r2SCAN+rVV10//rev-vdW-DF2 gives the decomposition of HCl* to Cl* and H* on the (011) surface of PtSi indexed with b < a < c, Si-terminated and precovered with 7.6 Pt per nm² (1.58 nm² cell) (remark: the same calculation in rev-vdW-DF2 missed its lab check on clean surfaces' barriers; an adsorbed state may be short-lived; the layer has a lower arrangement that the search missed; the saddle has no imaginary mode on a rigid slab) an activation barrier from the adsorbed reactant of 0.10 eV.
r2SCAN+rVV10//rev-vdW-DF2 predicts that Ti5Si3(0001), Si/Ti-terminated: cyclo[CH(SiCl2)CHCHCHCH]* → cyclo[CH(SiCl)CHCHCHCH]* + Cl* (remark: the same calculation in rev-vdW-DF2 missed its lab check; run without spin, with rev-vdW-DF2's change with spin added; the program warned about an electronic state; the path may rise further; only an estimate, as no saddle converged; the top lies below the separated reactants or products) has an activation barrier from the adsorbed reactant of -0.09 eV.
optB88-vdW//rev-vdW-DF2 gives the reaction AlH3(N(CH3)3)* → AlH3* + N(CH3)3* on Al/Ir-terminated IrAl(110) precovered with 2.9 CH2CHCH2 per nm² (1.02 nm² cell) (remark: the same calculation in rev-vdW-DF2 missed its lab check on clean surfaces' barriers; a bond is so stretched that an adsorbate may be little more than its pieces; the barrier may be far too high, as the path may not begin at the reactant's lowest pose; only an estimate, as no saddle converged) an activation barrier from the adsorbed reactant of 0.70 eV.
rev-vdW-DF2 predicts that the reaction Mo(CH2CHCH2)Cp(CO)2* → Mo(CH2CHCH)Cp(CO)2* + H* on Mo(110) precovered with 11.4 O per nm² (1.75 nm² cell) (remark: this method missed its lab check on clean surfaces' barriers; the layer rearranges into a higher form than its reference, and a lower one may exist; the layer has a lower arrangement that the search missed) has an activation barrier from the adsorbed reactant of 0.42 eV.